{"formula": "BaSrAs4F16", "sg": "C2/m", "xc": "r2SCAN+D3(BJ)", "formation enthalpy [eV per atom]": -2.75}